DFT results

## ordered RbAuSe0.5S1.5 (space group Amm2)
r2SCAN+rVV10 results
remark: doubtful: it includes the strain energy of another functional's geometry
enthalpy of mixing ΔH_mix from the P4/mbm end members RbAuS2 and RbAuSe2: 4.075 meV atom⁻¹

## RbAuSeS (space group Pmc21)
r2SCAN+rVV10 results
remark: doubtful: it includes the strain energy of another functional's geometry
enthalpy of mixing ΔH_mix from the P4/mbm end members RbAuS2 and RbAuSe2: 3.519 meV atom⁻¹